Computed values

| compound | symmetry | system | theory | remark | result |
|---|---|---|---|---|---|
| InGaZnO4 | P2/m, #10 | pair made of a vacancy on the Ga sublattice and an Al-on-Ga substitution (V(Ga)–Al(Ga)), cation-ordered structure, total magnetic moment 1 μB for q = -2 and 0 μB for q = -3, metastable configuration at q = -3 | HSE06 | the carrier changes its orbital on the way; such barriers missed their lab check, and real ones can be far lower | classical capture barrier from the configuration-coordinate curves (electron capture at charge -2) 0.00 eV; Marcus capture barrier (electron capture at charge -2) 0.01 eV; Marcus capture barrier (hole capture at charge -3) 0.09 eV |
| 3C-SiC | F-43m | Pt on Si's site, net spin 0 μB at charge +2 and 1 μB at charge +1 | HISS | the same atoms are lower as another defect; the carrier changes its orbital on the way; from an extrapolated curve; such barriers missed their lab check, and real ones can be far lower | classical capture barrier from the configuration-coordinate curves (electron capture at charge +2) 1.81 eV |
| HfZrO4 | Pc, #7 | Sb-on-Hf substitution (Sb(Hf)), total magnetization (μB): 1 for q = -2, 0 for q = -3, metastable minimum for q = -2 | HSE06 | one charge is never the lowest (negative U); the same atoms are lower as another defect; such barriers missed their lab check, and real ones can be far lower | classical capture barrier from the configuration-coordinate curves (electron capture at charge -2) 0.00 eV; Marcus capture barrier (electron capture at charge -2) 0.00 eV |
| anatase TiO2 | - | Mn-on-Ti substitution (Mn(Ti)), total magnetic moment 4 μB for q = -1 and 5 μB for q = -2 | DD-r²SCAN | a lower electronic state was found; the host also self-traps holes; from an extrapolated curve; such barriers missed their lab check, and real ones can be far lower | classical capture barrier from the configuration-coordinate curves (hole capture at charge -2) 0.51 eV; Marcus capture barrier (hole capture at charge -2) 0.68 eV |
| monoclinic HfO2 | P2_1/c, #14 | pair made of a vacancy on the O sublattice and a Ca-on-Hf substitution (V(O)–Ca(Hf)), 3-coordinate O site, mean O–Hf bond length 2.08 Å, spin-only moments 0 μB (charge +2) and 1 μB (charge +1), charge +2 in a higher-lying local minimum | HSE06 | may be a broken-symmetry spin state; one charge is never the lowest (negative U); the host also self-traps holes; from an extrapolated curve; such barriers missed their lab check, and real ones can be far lower | classical capture barrier from the configuration-coordinate curves (hole capture at charge +1) 0.16 eV; Marcus capture barrier (hole capture at charge +1) 0.18 eV |
| β-Ga2O3 | C2/m, #12 | S-on-O substitution (S(O)), O sublattice position coordinated by 3 Ga atoms, mean separation 1.91 Å, total spin magnetization 1 μB (charge state +1), 0 μB (charge state 0) | HSE06 | one charge is never the lowest (negative U); such barriers missed their lab check, and real ones can be far lower | classical capture barrier from the configuration-coordinate curves (electron capture at charge +1) 0.63 eV; Marcus capture barrier (electron capture at charge +1) 1.09 eV |
| tetragonal SrTiO3 | I4/mcm | Tc on Ti's site, net spin 1 μB at charge +2 and 2 μB at charge +1 | r2SCAN | the carrier changes its orbital on the way; depends on the cell's size; may include a distortion of the host itself; from an extrapolated curve; such barriers missed their lab check, and real ones can be far lower | classical capture barrier from the configuration-coordinate curves (electron capture at charge +2) 0.08 eV; classical capture barrier from the configuration-coordinate curves (hole capture at charge +1) 0.02 eV |
| wurtzite AlN | P63mc | Si on Al's site next to a vacancy of N, net spin 0 μB at charge 0 and 1 μB at charge -1 | r2SCAN | such barriers missed their lab check, and real ones can be far lower | classical capture barrier from the configuration-coordinate curves (electron capture at charge 0) 0.00 eV; Marcus capture barrier (electron capture at charge 0) 0.00 eV |
| A-type La2O3 | - | Sc-on-La substitution (Sc(La)), total magnetic moment 1 μB for q = +1 and 0 μB for q = 0 | HSE06 | the host also self-traps holes; from an extrapolated curve; such barriers missed their lab check, and real ones can be far lower | classical capture barrier from the configuration-coordinate curves (hole capture at charge 0) 0.04 eV; Marcus capture barrier (hole capture at charge 0) 0.05 eV |
| hexagonal GaN | - | pair made of a Zn-on-Ga substitution and a Cd-on-Ga substitution (Zn(Ga)–Cd(Ga)), total magnetic moment 2 μB for q = 0 and 1 μB for q = -1 | HSE06 | from an extrapolated curve; such barriers missed their lab check, and real ones can be far lower | classical capture barrier from the configuration-coordinate curves (hole capture at charge -1) 0.00 eV; Marcus capture barrier (hole capture at charge -1) 0.00 eV |
| ZnTe | F-43m, #216 | Fe-on-Zn substitution (Fe(Zn)), total magnetic moment 4 μB for q = 0 and 3 μB for q = -1 | HSE06 | such barriers missed their lab check, and real ones can be far lower | classical capture barrier from the configuration-coordinate curves (electron capture at charge 0) 0.15 eV; Marcus capture barrier (electron capture at charge 0) 0.14 eV |
| CuAu-I ordered InGaAs2 | P-4m2 | Au on Ga's site, net spin 0 μB at charge 0 and 1 μB at charge -1 | HISS | the spin is unsure; from an extrapolated curve; such barriers missed their lab check, and real ones can be far lower | classical capture barrier from the configuration-coordinate curves (hole capture at charge -1) 0.23 eV |
| diamond cubic Si | Fd-3m, #227 | pair made of a substitutional N atom and a substitutional B atom (N(Si)–B(Si)), total magnetic moment 0 μB for q = 0 and 1 μB for q = -1 | DD-r²SCAN | such barriers missed their lab check, and real ones can be far lower | classical capture barrier from the configuration-coordinate curves (electron capture at charge 0) 0.36 eV; Marcus capture barrier (electron capture at charge 0) 0.12 eV; Marcus capture barrier (hole capture at charge -1) 2.18 eV |
| rhombohedral LaAlO3 | R-3c, #167 | Cu-on-Al substitution (Cu(Al)), total magnetic moment 0 μB for q = +2 and 1 μB for q = +1 | HSE06 | the spin is unsure; a lower electronic state was found; such barriers missed their lab check, and real ones can be far lower | classical capture barrier from the configuration-coordinate curves (hole capture at charge +1) 0.13 eV; Marcus capture barrier (hole capture at charge +1) 0.13 eV |
| β-Si3N4 | - | Tc-on-Si substitution (Tc(Si)), total magnetic moment 3 μB for q = -4 and 2 μB for q = -5 | HISS | one charge is never the lowest (negative U); an unsure charge correction; such barriers missed their lab check, and real ones can be far lower | classical capture barrier from the configuration-coordinate curves (electron capture at charge -4) 0.26 eV; Marcus capture barrier (electron capture at charge -4) 0.25 eV |
| bixbyite In2O3 | - | pair made of a vacancy on the O sublattice and a N-on-O substitution (V(O)–N(O)), total magnetization (μB): 1 for q = +2, 0 for q = +1, metastable minimum for q = +1 | DD-r²SCAN | one charge is never the lowest (negative U); the host also self-traps holes; such barriers missed their lab check, and real ones can be far lower | classical capture barrier from the configuration-coordinate curves (hole capture at charge +1) 0.24 eV; Marcus capture barrier (hole capture at charge +1) 0.13 eV |
| sapphire (Al2O3) | - | pair made of a vacancy on the O sublattice and a vacancy on the O sublattice (V(O)–V(O)), total magnetic moment 1 μB for q = -1 and 0 μB for q = -2 | HISS | such barriers missed their lab check, and real ones can be far lower | classical capture barrier from the configuration-coordinate curves (electron capture at charge -1) 0.00 eV; Marcus capture barrier (electron capture at charge -1) 0.00 eV |
| wurtzite ZnO | - | pair made of a vacancy on the O sublattice and a Cu-on-Zn substitution (V(O)–Cu(Zn)), total magnetic moment 0 μB for q = +1 and 1 μB for q = 0 | HSE06 | a lower electronic state was found; one charge is never the lowest (negative U); one vibration describes it poorly; such barriers missed their lab check, and real ones can be far lower | classical capture barrier from the configuration-coordinate curves (hole capture at charge 0) 0.01 eV |
| Ge-I | - | substitutional Pd atom (Pd(Ge)), total magnetic moment 1 μB for q = +1 and 0 μB for q = 0 | HSE06 | the spin is unsure; from an extrapolated curve; such barriers missed their lab check, and real ones can be far lower | classical capture barrier from the configuration-coordinate curves (electron capture at charge +1) 0.74 eV |
| hafnon (HfSiO4) | - | Sn-on-Hf substitution (Sn(Hf)), total magnetic moment 1 μB for q = +1 and 0 μB for q = 0 | HISS | such barriers missed their lab check, and real ones can be far lower | classical capture barrier from the configuration-coordinate curves (hole capture at charge 0) 0.18 eV |
| cubic Y2O3 | Ia-3 | Zr on Y's site, on the Y site with 6 O neighbours at a mean 2.28 Å, net spin 1 μB at charge 0 and 0 μB at charge -1, in a metastable form at charge -1 | HSE06 | a lower electronic state was found; such barriers missed their lab check, and real ones can be far lower | classical capture barrier from the configuration-coordinate curves (electron capture at charge 0) 0.15 eV; Marcus capture barrier (electron capture at charge 0) 0.14 eV |
| low quartz (SiO2) | - | pair made of a F interstitial defect and a C-on-Si substitution (F(i)–C(Si)), total magnetic moment 0 μB for q = +1 and 1 μB for q = 0 | r2SCAN | the same atoms are lower as another defect; it has rearranged away from the named sites; the carrier changes its orbital on the way; one vibration describes it poorly; such barriers missed their lab check, and real ones can be far lower | classical capture barrier from the configuration-coordinate curves (hole capture at charge 0) 0.64 eV |